Simulation summary

At the RPBE level, a single W adatom on Cu(111) under 1.5% of biaxial tension (remark: not checked against measurements) shows a hopping diffusion barrier E_hop along the lowest-barrier direction of 0.015 eV.